Simulation summary

Task: estimate the HSE06 hybrid DFT result for Y on B's site in zinc-blende BP in F-43m (remark: not converged with the cell's size; a charge may not be stable).
Answer: ε(2+/+) − E$_{v}$ 0.27 eV and E$_{c}$ − ε(2+/+) 1.69 eV